At the PBEsol level, Se on the P site (site 5 of 5) in TaWMo₃P₅ [P3m1, #156] (6.67% Se substitution) shows a density of states N(E) averaged over approximately EF ± 0.4 eV of 0.412 states/eV per atom.

According to r2SCAN, neutral antisite Ti on the Ru sublattice in Heusler TiRu₂Al (cell size N_atoms = 32) (remark: doubtful) has a density of states N(E) averaged over approximately EF ± 0.4 eV of 0.577 states/eV per atom.

According to vdW-DF-cx, PdAu2Cu5 [P4/mmm] has a density of states N(E) averaged over approximately EF ± 0.4 eV of 0.267 states/eV per atom.

According to LDA, a neutral Mo-on-Nb antisite in NbMo2S3Se3 [P3m1] (36-atom cell) (remark: doubtful) has a density of states N(E) averaged over approximately EF ± 0.4 eV of 0.217 states/eV per atom.

At the PBEsol level, Nb on the W site in WIrO₄ [P-42₁m, #113] (12.5% Nb substitution) shows a density of states N(E) averaged over approximately EF ± 0.4 eV of 0.431 states/eV per atom.

At the rVV10 level, NbSnS₃Se [Cm, #8] shows a density of states N(E) averaged over approximately EF ± 0.4 eV of 0.229 states/eV per atom.

At the LDA level, P on the Se site (next to 3 Ti) in a sheet of TaTi₂Se₆ (8.33% P substitution) shows a density of states N(E) averaged over approximately EF ± 0.4 eV of 0.406 states/eV per atom.

At the PBEsol level, Ag on the Au site in fluorite-type AuIn₂ (12.5% Ag substitution) shows a density of states N(E) averaged over approximately EF ± 0.4 eV of 0.321 states/eV per atom.